Formula, Case, Functional, Remark, Relative enthalpy ΔH at 298 K (isolated reactants taken as zero) [kJ mol⁻¹]
the product complex of the gas-phase reaction Ti(N(CH3)2)4 + Si(NH2)4 → Ti(N(CH3)2)3(NH2) + Si(NH2)3(N(CH3)2), singlet; second reactant: a molecular model of an amino group; surface modeled: silicon nitride, ωB97M-V//ωB97X-D3(BJ), not checked against measurements, -20.3
exit-channel complex of the gas-phase Al(CH3)2Cl + SiH2I2 → Al(CH3)2I + SiH2ClI ligand exchange, singlet, r2SCAN-D4//ωB97X-D3(BJ), not checked against measurements, -28.8
pre-reaction complex of the gas-phase ligand exchange WH2Cl4 + BH3 → WH3Cl3 + BH2Cl, singlet, ωB97M-V//ωB97X-D3(BJ), not checked against measurements, -79.3
reactant complex of the gas-phase insertion Si(CH3)3(N(CH3)2) + GeH2 → CH3GeH2Si(CH3)2N(CH3)CH3, singlet, r2SCAN-D4//ωB97X-D3(BJ), not checked against measurements, -121.6
pre-reaction complex of the gas-phase ligand exchange Al(CH3)2Cl + SiH(CH3)3 → AlH(CH3)Cl + Si(CH3)4, singlet, r2SCAN-D4//ωB97X-D3(BJ), not checked against measurements, -40.9
intermediate minimum on the potential energy surface for the gas-phase ligand exchange WBr5 + AlH(CH3)2 → WHBr4 + Al(CH3)2Br, "doublet, with both the old and the new bonds, off the path", PBE0-D3(BJ)//ωB97X-D3(BJ) (ωB97X-V for some structures), not checked against measurements; strong spin-orbit coupling is left out, -161.7
reactant complex of the gas-phase protolysis Cu(hfac)(cod) + HCl → Cu(cod)Cl + Hhfac, "singlet; Hhfac: hexafluoroacetylacetone (enol), cod: 1,5-cyclooctadiene, hfac: hexafluoroacetylacetonate", r2SCAN-D4//ωB97X-D3(BJ), not checked against measurements, -28.7
the product complex of the gas-phase protolysis Rh(CH3O)F5 + CH3OH → Rh(CH3O)2F4 + HF, doublet, PW6B95-D3(BJ)//ωB97X-D3(BJ), not checked against measurements; spin-contaminated; a ground state's spin is unsure, -151.5
product complex (PC) for the abstraction Zn(C2H5)2(g) + NH2(g) → Zn(C2H4)(C2H5)(g) + NH3(g), doublet, ωB97M-V//ωB97X-D3(BJ), not checked against measurements, -103.7
exit-channel complex of the gas-phase HfH2F2 + SiH4 → HfH3F + SiH3F ligand exchange, singlet, r2SCAN-D4//ωB97X-D3(BJ), not checked against measurements, 78.7
product complex (PC) for the abstraction RuOF4(g) + GeH3(g) → RuOF3(g) + GeH3F(g), doublet, PW6B95-D3(BJ)//ωB97X-D3(BJ), not checked against measurements, -322.0
product complex of the gas-phase abstraction Ni(tmeda)Cl2 + F → Ni(CH3N(CH3)CH2CHN(CH3)CH3)Cl2 + HF, doublet; tmeda: tetramethylethylenediamine, PBE0-D3(BJ)//ωB97X-D3(BJ), not checked against measurements; spin-contaminated, -250.8